Computed values

Calculations on Cr<sub>2</sub>Se<sub>2</sub>Te (R3m, no. 160) (fixed V<sub>2</sub>Se<sub>2</sub>Te cell) with vdW-DF2 yield a net magnetic moment of 1.20 μB per atom.
With DFT (LDA), we obtain for FeSb (iron monoantimonide) (P6<sub>3</sub>/mmc, no. 194) a net magnetic moment of 0.67 μB per atom.